DFT results

We ran DFT-r2SCAN on the Ba-Sr-Pt-Al compound BaSrPt₂Al₃ (Cm) and found that its polycrystalline transverse sound velocity is 2.187 km/s and its Debye temperature from elastic constants is 254.8 K.
We ran DFT-PBEsol on manganese cobalt germanide (MnCo₂Ge) (I4/mmm) and found that its polycrystalline transverse sound velocity is 3.380 km/s and its Debye temperature from elastic constants is 501.1 K.